crystal, symmetry, case, method, result, expt.
monoclinic MgCaCl4, P2/m, "freestanding sheet, 2-layer-thick film", HSE06@PBE, calculated band-gap energy 6.85 eV, -
monoclinic InGa2AlSb2As2, Cm, -, DFT-r2SCAN, mean nearest-neighbour (NN) distance of antimony for a coordination number of 4 2.669 Å; mean nearest-neighbour (NN) distance of arsenic for a coordination number of 4 2.547 Å, -
coesite (SiO2), C2/c, -, DFT-PBE, calculated largest Eg near the Fermi energy 5.542 eV; calculated gap between the highest occupied and lowest unoccupied levels 5.542 eV, "SiO2 (amorphous, fused silica): band gap 9.0 eV (298 K)"
tetragonal YCuAs2, P4/nmm, "neutral Y monovacancy, 32 atoms/cell", DFT-PBEsol, average DOS within approximately ±0.4 eV of the Fermi level 0.353 states/eV per atom, -
trigonal WSeTe, P-3m1, "freestanding sheet, 4-layer-thick film", HSE06@PBE, calculated band-gap energy 1.04 eV, -
monoclinic AgCu2Al3O6(100) surface, C2/m, d_slab = 12.9 Å, DFT-PBEsol, mean nearest-neighbour distance 1.845 Å; separation of the film's two opposite outermost atomic planes 12.40 Å; shortest interatomic distance 1.690 Å, -
orthorhombic FeNiB2, Amm2, "Ga on the Fe site, 1 in every 6 substituted", PET-OMat-S (machine-learned potential), ΔE_sub 2.55 eV, -
Ta3WC2, P3m1, -, DFT-PBEsol, average DOS within approximately ±0.4 eV of the Fermi level 0.317 states/eV per atom, -